At the rev-vdW-DF2 level, Ni in place of one Ru atom 2.2 Å below the Ru/Si-terminated CsCl-type RuSi(110) surface (remark: this method missed its lab check on pure metals) shows a substitution energy relative to bulk Ru and ferromagnetic bulk Ni of 0.61 eV and an energy of the impurity at this site relative to the same kind of site 4.2 Å deep (negative means more stable here) of -0.39 eV. At the DFT (PBEsol) level, the band of the skeletal bend at Mo bonded to Cl, two O and Si (mixed with the motion of the slab's own bonds; Mo-Cl stretch of Cl bonded to Mo; one mode per cell) at the reacting site after the step Si-H* + MoO2Cl2 → Si-MoO2Cl* + HCl on hydrogen-terminated silicon (111) with one hydrogen atom on every surface atom (slab model with a cell area of 1.2 nm²) (remark: not checked against measurements; the product may have lower forms; less sure, as it couples to atoms that were held; rough, from few k-points) shows a per-cell infrared absorption intensity summed over x and y in the surface plane of 1.4 km/mol. At the DD-PBE0 on r2SCAN geometries level, a single Li interstitial in borosilicate glass containing four B per 15 Si atoms (charge state 0, averaged over cells) (remark: not checked against measurements; the glass is a bond-switching model; charge or spin leaves the guest in some cells; a lower path may be missing; an electronic state is unsure) shows a migration barrier over 10 Å from the lowest-energy site of 1.43 eV. According to DFT (PBEsol), Cu2ZnGeTe4 (I-42m) (r2SCAN structure) (remark: without dispersion, so weakly bound layers or chains may lie too far apart; its Fermi surface is small, so slight doping could change this greatly; it has a gap, or nearly one, in some functional, so may be no metal) has a Fermi velocity averaged over the Fermi surface of 3.77 ×10⁵ m/s. According to RPBE//r2SCAN+rVV10, the reaction O-Hf(NMe2)3* → O-Hf(NMe2)(NMeCH2)* + HNMe2 (hydrogen transfer between ligands; following O-H* + Hf(NMe2)4 → O-Hf(NMe2)3* + HNMe2; the grafted Hf is bonded to two O of the surface) on hydroxylated monoclinic HfO$_{2}$($\bar{1}$11) with 2.3 terminal and 2.3 bridging OH/nm² (1.31 nm² simulation cell) (remark: not checked against measurements) has a reaction energy with products at infinite separation of 1.53 eV, a pre-desorption reaction energy (to adsorbed products) of 1.02 eV and a product desorption energy of 0.51 eV. According to PBEsol ΔSCF on r2SCAN+rVV10 geometries, a C atom (in C14H17Ru; bonded to 3 C and Ru; one of 2 alike) of reacted Ru(EtCp)2 (split into C14H17Ru (on Al and Ru) and H (on Ru)) on bare RuAl(110) (coverage 1.00 per nm²) (remark: not checked against measurements; other products may be lower) has a core-level C 1s binding-energy shift (relative to C bonded to 3 C and Ru in gaseous Ru(EtCp)2, after adding the adsorbate-free surface's work function) of -0.52 eV. According to ωB97X-D3(BJ), the gas-phase reaction NH3 + Si(OCH3)(OSiH3)3 → Si(OH)(OSiH3)3 + CH3NH2 (second reactant: a molecular model of a methoxy group; surface modeled: silica) has a molar activation entropy from infinitely separated reactants along the singlet reaction path at 1 bar and 298 K of -163.9 J/(mol K) and a ZPE correction to the singlet barrier height measured from the isolated reactants of 6.0 kJ mol⁻¹. At the ωB97M-V/SMD//B3LYP-D4 with no outer waters level, the uncharged aqueous species [NbO(H$_{2}$PO$_{4}$)(OH)$_{2}$(H$_{2}$O)$_{2}$] (distorted octahedral, singlet, ligand bound by 1 phosphoryl O, protonated at phosphoryl O ×2; ligand, in any protonation state: phosphate) shows a Wiberg bond order from Nb to the ligand's phosphoryl O of 0.48, a Nb–O(oxo) Wiberg bond order of 1.86, a minimum Nb–OH Wiberg bond order of 0.80, a largest Wiberg index between niobium and any coordinated OH⁻ of 0.91, a minimum Nb–water Wiberg bond order of 0.17 and a maximum Nb–OH₂ Wiberg bond index of 0.30.